Simulation summary

* tetragonal Nb2O6V (space group P42/mnm): r²SCAN (remark: not the ground state) unit-cell parameter a 4.768 Å, c-axis length 9.062 Å
* Au5Zn4Al (space group P4/mmm): r²SCAN+rVV10 (remark: doubtful) density of states N(E) averaged over approximately EF ± 0.4 eV 0.210 states/eV per atom
* (001) cubic BaPdSn surface (space group P213), 10.6 Å film: GGA-PBEsol workfunction 3.33 eV
* tetragonal AlGa4Pd (space group I4/mcm), Cd substitutional on Al (Cd_Al), 25% Cd: r²SCAN unit-cell parameter a 6.414 Å, c-axis length 10.03 Å, mean dopant–neighbour distance over the 10 closest atoms 2.824 Å, volume change per atom 1.936 %
* trigonal Al4AsGa2Sb5 (space group P3m1), neutral Ga-on-Al antisite (Ga_Al) (site 3 of 4), 36-atom cell, from the pure elements: GGA-PBEsol defect formation energy 0.21 eV
* orthorhombic MoNbTa6 (space group Cmmm): r²SCAN density of states N(E) averaged over approximately EF ± 0.4 eV 1.198 states/eV per atom
* orthorhombic Al2BaSr (space group Cmcm): HSE density of states N(E) averaged over approximately EF ± 0.2 eV 0.346 states/eV per atom
* L21 Co2FeSi, Zn substitutional on Co (Zn_Co), 1 in 16: r²SCAN unit-cell parameter a 5.623 Å, mean dopant–neighbour distance over the 8 closest atoms 2.483 Å, volume change per atom 1.233 %
* monoclinic Bi2O7Si2 (space group C2/m): HSE ΔEf -2.16 eV/atom
* (11-20) trigonal H6LiRb2Rh surface (space group P-3m1), 8.9 Å film: GGA-PBEsol conduction band minimum below the vacuum level 1.98 eV
* RuIr3Si2 (space group Pmc21), Fe substituting for Ir (next to 6 Ir, 2 Ru and 5 Si), 1 in 12: r²SCAN+rVV10 density of states N(E) averaged over approximately EF ± 0.4 eV 0.482 states/eV per atom, spin polarization P close to the Fermi level -0.84 %, total spin magnetic moment of the cell 2.937 μB, max. atomic spin moment ms 2.938 μB
* monoclinic HgPb2SeSnTe3 (space group Pm): GGA-PBEsol volume 30.8 A^3/atom
* (10-10) trigonal Ga2Pt2Rh surface (space group P-3m1), 10.7 Å film: r²SCAN+SOC surface energy σ 2.01 J/m²
* ZnSiO3 (space group Ibam), Cu substituting for Si, 1 in 8: r²SCAN total spin magnetic moment of the cell 1 μB, max. atomic spin moment ms 0.267 μB
* CaLaCo4 (space group F-43m), neutral La-on-Ca antisite, 24-atom cell: PBEsol+DMFT highest long-lived on-site d-electron moment in the paramagnetic (PM) phase 0.598 μB, highest instantaneous on-site magnetic moment of the d electrons 1.539 μB
* triclinic ClMo6S15Zr2 (space group P1): GFN1-xTB (tight binding) (remark: doubtful: it relaxed to a cell whose proportions differ from the given one's by over 8%) density of states N(E) averaged over approximately EF ± 0.4 eV 0.305 states/eV per atom